compound, system, method, remark, energy change on dissociation at 0 K [eV]
gas-phase fragmentation of IrI₄⁺ to I⁺ and neutral IrI₃, -, ωB97M-V//ωB97X-D3(BJ), "not checked against measurements; includes a large, rough spin-orbit shift; a ground state's spin is unsure", 3.69
gas-phase dissociation triaz⁺ → CH3CHNNNCH(CH3)2⁺ + CH3, "parent molecule: the neutral radical of the 1,3-diisopropyltriazenido ligand", ωB97M-V//ωB97X-D3(BJ), not checked against measurements, 2.65